With HSEsol, we obtain for a sheet of ZnAl2S4 (remark: doubtful) a vacuum work function of 3.30 eV.